Computed values

the aqueous cleavage of the Zr-N bond of Zr(OH)3-NHZr(OH)3 (a cluster model of the oxidised surface of a nitride of Zr) by HCl (3 further explicit waters, etchant at 1 mol/L, its parts already together, a path on which the metal first binds the new group) was studied in ωB97M-V/SMD//B3LYP-D4 (remark: this method missed its lab check; rough, as its top isn't a saddle; the metal has fewer neighbors than in many solids, so may react far more easily than its film; the metal may hold too few waters; ωB97M-V's barriers on metals are below measured ones; forms with a further bridge, which can be much lower, were left out), where its effective activation Gibbs energy at 25 °C (maximum rise above the lowest preceding minimum, reactants included) equals 69.0 kJ mol⁻¹ and its log10 of the Eyring rate constant per bond (s⁻¹) at 25 °C and 1 M preassociated etchant equals 0.7.
Within scalar-relativistic Hartree-Fock, an isolated system of one neutral molybdenum atom and one neutral antimony atom (lowest electronic state found, relative to the separate atoms) (remark: not checked against measurements) is found to have an interatomic potential energy U(r) at r = 0.8 Å of 616.2 eV, an interatomic potential energy U(r) at r = 0.9 Å of 386.4 eV, an interatomic potential energy U(r) at r = 1 Å of 253.7 eV, an interatomic potential energy U(r) at r = 1.1 Å of 171.3 eV, an interatomic potential energy U(r) at r = 1.2 Å of 117.2 eV and an interatomic potential energy U(r) at r = 1.3 Å of 81.05 eV.